DFT results

| formula | symmetry | theory | energy of mixing from GaP and GaSb in the F-43m structure [meV/atom] |
|---|---|---|---|
| Ga4SbP3 | P-43m | HSE06 | 64.43 |
| Ga2SbP | P-4m2 | HSE06 | 77.61 |